{"compound": "MnSr2BaO5", "space_group": "I4/mcm, #140", "method": "r2SCAN+U", "E_form [eV atom⁻¹]": -2.71}
{"compound": "V2CsTeO8", "space_group": "P-3, #147", "method": "r2SCAN", "E_form [eV atom⁻¹]": -2.05}
{"compound": "GaNi2Ti2", "space_group": "P4_2/mnm, #136", "method": "r2SCAN", "E_form [eV atom⁻¹]": -0.52}
{"compound": "GaNa3F6", "space_group": "R-3, #148", "method": "r2SCAN", "E_form [eV atom⁻¹]": -3.01}
{"compound": "GaZnTlBr4", "space_group": "P2_1/m, #11", "method": "r2SCAN+rVV10", "E_form [eV atom⁻¹]": -0.85}
{"compound": "C16H4F10N4", "space_group": "P-1, #2", "method": "r2SCAN+rVV10", "E_form [eV atom⁻¹]": -0.65}
{"compound": "AgNaCl3", "space_group": "R-3c, #167", "method": "r2SCAN", "E_form [eV atom⁻¹]": -1.13}
{"compound": "Pt3ZnAl2", "space_group": "P4/mmm", "method": "r2SCAN", "E_form [eV atom⁻¹]": -0.89}
{"compound": "PtMo3N", "space_group": "Pm-3m, #221", "method": "r2SCAN", "E_form [eV atom⁻¹]": -0.29}
{"compound": "PuYNaBr6", "space_group": "P-31c, #163", "method": "r2SCAN+U", "E_form [eV atom⁻¹]": -1.98}
{"compound": "La2Au3Sb", "space_group": "Fmmm", "method": "r2SCAN", "E_form [eV atom⁻¹]": -0.99}
{"compound": "V9Fe3Ga4", "space_group": "Pm", "method": "r2SCAN", "E_form [eV atom⁻¹]": -0.20}